Computed values

HSE06 run on monoclinic ordered Ga0.125Al0.875N (space group #8), Mg_i center, ordered phase of the alloy (remark: a lower state may be missing; the carriers may be the host's own; the host's gap may be too narrow; this method missed its lab check) finished: trap level E_t − E_v (+2/0) = 4.32 eV, trap depth E_c − E_t (+2/0) = 0.91 eV
r2SCAN+rVV10 run on clean Mo(110) surface, N atom (in C8H24N4Ta; bonded to 2 C and Ta; one of 2 alike) of reacted Ta(NMe2)5 (split into C8H24N4Ta (on Mo) and C2H6N (on Mo)), adsorbed at a surface density of 0.89 × 10¹⁴ per cm² (remark: other products may be lower) finished: interatomic distance between bonded N and C atoms = 1.45 Å, interatomic distance between bonded N and Ta atoms = 2.08 Å, Δz above the uppermost heavy atom of the adsorbate-free surface = 4.5 Å
HSE06 run on SiO2 on Si3N4 (model 2), Si atom (bonded to 4 N at 1.68 to 1.76 Å; 5.5 Å into the amorphous Si3N4 from the interface) in a stack (remark: one small model of the interface) finished: ground-state intrinsic atomic orbital charge q_IAO of Si = 1.51 e
r2SCAN ΔSCF on r2SCAN+rVV10 geometries run on clean W(110) surface, surface W atom (bonded to 10 W, and to 2 C of the adsorbate; level with the adsorbate-free surface's top heavy atom) beside intact adsorbed hexafluoroacetylacetone (enol), adsorbed at a surface density of 0.88 × 10¹⁴ per cm² (remark: its lab check passed, but had no case like this) finished: W 4f7/2 binding energy (referenced to the Fermi level, calibrated to one measured line) = 30.98 eV, tungsten 4f7/2 core-electron binding energy shift (ΔCEBE) from the same level in the substrate = -0.41 eV, W 4f7/2 BE shift from the substrate line (initial-state part only) = -0.33 eV, W 4f7/2 XPS shift due to final-state effects, measured from the substrate's own peak = -0.08 eV
r2SCAN+rVV10 run on free-standing (001) slab of tetragonal (P42/nmc) ZrO2 with 6 cation layers, orientation referred to a 3.6 Å × 3.6 Å × 5.2 Å cell, in-plane strain ε_xx = ε_yy = -1.5%, uncovered faces (remark: not checked against measurements) finished: cation-plane spacing d(1–2), numbered from the outermost plane, mean of top and bottom = 2.669 Å, cation-plane spacing d(2–3), numbered from the outermost plane, mean of top and bottom = 2.646 Å, cation-plane spacing d(3–4), numbered from the outermost plane, mean of top and bottom = 2.636 Å
r2SCAN-D4/SMD//B3LYP-D4 run on the aqueous cleavage of the In-As bond of InCl2(H2O)-AsH2 (a cluster model of InAs) by HBr, 3 further explicit waters, etchant at 1 mol/L, its parts already together, a path on which the metal first binds the new group (remark: this method missed its lab check; the change with temperature is unreliable; the metal has fewer neighbors than in many solids, so may react far more easily than its film; the metal may hold too few waters; ωB97M-V's barriers on metals are below measured ones) finished: decadic logarithm of the Eyring–Polanyi rate per bond in s⁻¹ at 80 °C with the pre-formed etchant complex at 1 mol dm⁻³ = 6.1
r2SCAN-D4//ωB97X-D3(BJ) run on ionizing electron–ZrO(OH) collision producing ZrO + OH⁺ + 2e in the gas phase (remark: not checked against measurements; a ground state's spin is unsure) finished: thermodynamic energy threshold E_thr at 0 K = 18.16 eV
r2SCAN ΔSCF on r2SCAN+rVV10 geometries run on amorphous Si3N4 with 4.3 NH2 and 4.3 NH per nm², C atom (bonded to 3 H and N; one of 8 alike) of intact adsorbed Mo(NMe2)4, coverage 0.86 per nm² (remark: its lab check passed, but had no case like this; one small patch, and a learned potential made the glass; the surface is metastable, as it has a lower form; partly dissociated, with a bond stretched by over 18%; a bond of the surface opens) finished: binding energy E_b of the carbon 1s level with respect to the vacuum level of the surface without adsorbates (calibrated to one measured line) = 289.96 eV